[r2SCAN meta-GGA] lanthanum scandium iridium antimonide (La2ScIr4Sb3) (space group No. 115), Ir-193 Mossbauer data: ⟨δ⟩ relative to Ir metal = -0.39 mm/s
[r2SCAN meta-GGA] intermetallic Sc4RhIr3 (space group No. 139), Ir-193 Mossbauer data: ⟨δ⟩ relative to Ir metal = 1.21 mm/s
[r2SCAN meta-GGA] Sr2Ir5Ga4 (space group Fmmm), 193Ir Mössbauer spectrum: ⟨δ⟩ relative to Ir metal = -0.13 mm/s
[r2SCAN meta-GGA] CoIr2Zn (space group R3m), 193Ir Mössbauer spectrum: ⟨δ⟩ relative to Ir metal = 0.22 mm/s